DFT-r2SCAN gives Zr4O5N2 (Fmm2) a rigidity modulus of 97 GPa and an E of 250 GPa.

DFT-r2SCAN predicts that BeTe (R3m) has a computed energy gap of 2.58 eV. Measurements on BeTe (F-43m) find a band gap of 2.8 eV.

r2SCAN+rVV10 predicts that SrO2 (P3121) has a ρ of 4.39 g/cm^3, an energy relative to competing phases of 25 meV atom⁻¹ and a cohesion energy of 4.69 eV per atom. Experimentally, SrO2 (I4/mmm) has a density of 4.78 g/cm³.

Boltzmann equation in r2SCAN+U gives Pt2TiO6 (P42/mnm) (temperature: 300) an average lattice thermal conductivity at 300 K from the Boltzmann transport equation with r2SCAN+U of 30.00 W/m-K, a lattice thermal conductivity along the least conductive direction at 300 K (BTE, r2SCAN+U) of 26.70 W/m-K, a κ_L,max/κ_L,min at 300 K from the r²SCAN+U phonon BTE of 1.37, an average frequency-normalised phonon broadening at 300 K from r2SCAN+U Boltzmann transport calculations of 0.76 % and a proportion of κ_lat due to intermode phonon tunnelling at 300 K (Boltzmann transport, r²SCAN+U) of 1.13 %.

r2SCAN+rVV10 gives Nb3TiAg8Sr3O13 (P-1) a bulk modulus of 128 GPa.

r2SCAN+rVV10 predicts that ZnPdO3 (R3c) has a rigidity modulus of 85 GPa and an E of 224 GPa.

r2SCAN+U predicts that K5CuO4 (P-1) has a bulk modulus of 26 GPa.

DFT-r2SCAN predicts that MoC (I41md) has a volume of 10.3 Å^3/atom.

DFT-r2SCAN predicts that Sr2BiCdO6 (P21/c) has a volume of 14.6 Å^3/atom.

Boltzmann equation in PET-MAD, on a structure that the potential relaxed and DFT didn't predicts that ScSI (Pmmn) (temperature: 300) has an average lattice thermal conductivity at 300 K from the Boltzmann transport equation with a machine-learned potential of 4.60 W/m-K, a κ_ph at 300 K along the most thermally conductive direction, from the BTE using a machine learning potential (MLP) of 8.51 W/m-K, a min. principal κ_L (300 K, BTE, MLIP) of 0.24 W/m-K, a lattice thermal conductivity anisotropy ratio κ_max/κ_min at 300 K (BTE, machine-learned potential) of 34.80, a Tr(κ_L)/3 of the isotope-pure crystal at 300 K from the phonon Boltzmann equation with an ML interatomic potential of 4.61 W/m-K and an average phonon linewidth as a percentage of frequency at 300 K from a BTE calculation with a machine learning potential (MLP) of 2.20 %.

DFT-r2SCAN predicts that the (10-11) face of AlTi4C3 (P63/mmc) has an E_surf of 2.32 J/m^2.

r2SCAN with spin-orbit coupling predicts that Ag2MgTe2 (Fdd2) has an overall proportion of VBM spin polarization along one axis from r2SCAN of 87 %, a r2SCAN spin splitting at the conduction band minimum of 0.000 meV, a CBM k-linear spin-splitting strength (r2SCAN+SOC) of 0.14 eV Å, a Rashba-like share of the spin pattern at the bottom of the conduction band (r2SCAN meta-GGA) of 87 %, a uniaxial spin fraction at the CB edge (r2SCAN) of 84 % and a r2SCAN overall share of conduction-band-edge spins along a single axis of 84 %.

DFT-r2SCAN predicts that SnPa2N2 (I4/mmm) has a rigidity modulus of 51 GPa and an E of 134 GPa.

DFT-r2SCAN predicts that zircon-type TaBO4 (temperature: 300) has a maximum directional lattice thermal conductivity at 300 K from the Boltzmann transport equation with r2SCAN of 52.04 W/m-K, an average lattice thermal conductivity κ_L at 300 K without isotope scattering (Boltzmann transport equation, r2SCAN) of 46.30 W/m-K, a four-phonon contribution to the total scattering rate of heat-carrying phonons at 300 K (BTE, r2SCAN) of 2.2 %, a r2SCAN BTE mean free path Λ_50 at 50% thermal conductivity accumulation at 300 K of 191.1 nm, a κ_L along a at 300 K (BTE, r2SCAN) of 43.19 W/m-K and a BTE-calculated b-direction phonon thermal conductivity κ_ph at 300 K in r2SCAN of 43.19 W/m-K.

DFT-r2SCAN predicts that FeCd3Se4 (Pmm2) has a volume of 27.1 Å^3/atom.

DFT-r2SCAN gives AlSi4As (Pmn21) (temperature: 300) a c-axis phonon thermal conductivity κ_ph at T = 300 K (Boltzmann transport equation, r²SCAN meta-GGA) of 37.69 W/m-K.

DFT-r2SCAN predicts that Ti6B2C3O2 (R-3m) has a volume of 9.7 Å^3/atom.

DFT-r2SCAN predicts that Ta6O (C2/c) has a ρ of 16.02 g/cm^3, an energy relative to competing phases of 37 meV atom⁻¹, a cohesion energy of 7.82 eV per atom and a Fermi-level density of states of 0.57 per eV per atom.

vdW-DF-cx gives TeS2 (P-3m1) a magnetic moment per atom of 0.00 Bohr magnetons per atom.

HSEsol predicts that Mg5Ca3LiP5S (P3m1) has a computed minimum direct band gap of 1.84 eV, a ρ of 2.33 g/cm^3 and an energy relative to competing phases of 14 meV atom⁻¹.

DFT-r2SCAN gives AgAl2Ge2As5 (C2) a ρ of 4.85 g/cm^3, an energy relative to competing phases of 57 meV atom⁻¹ and a cohesion energy of 3.44 eV per atom.

DFT-PBEsol predicts that Ga6ZrHf (I4mm) has a ρ of 8.61 g/cm^3, an energy relative to competing phases of -1 meV atom⁻¹ and a Fermi-level density of states of 0.24 per eV per atom.

DFT-r2SCAN gives GaAsO4 (Cmmm) a fully quasi-harmonic mean linear thermal expansivity at T = 300 K computed with r2SCAN of 8.7 ×10⁻⁶ K⁻¹, a degree of cancellation of the positive thermal expansivity contribution by negative-γ phonon modes at T = 300 K (r2SCAN meta-GGA) of 0.00 % and a r2SCAN lattice thermal conductivity to linear CTE ratio κ_L/α at 300 K of 3.80 MW/m.

r2SCAN+rVV10 predicts that the (100) surface of LiSrBeSi (Cmcm) has a work function Φ of 3.33 eV.